Computed values

Sc2C (space group Fd-3m) (in the unit cell of Hf2C) was studied in MS-PBEl, where its density of states within about 0.4 eV of the Fermi level equals 0.558 states/eV per atom.